Computed values

We ran PET-OMAD-S (machine-learned potential) on ScBiS2 in No. 15 and found that its volume is 23.8 Å³/atom.